DFT results

| compound | symmetry | theory | net magnetic moment μ [μB/atom] |
|---|---|---|---|
| CsVCl3 | P63/mmc | r2SCAN+U+rVV10 | 0.00 |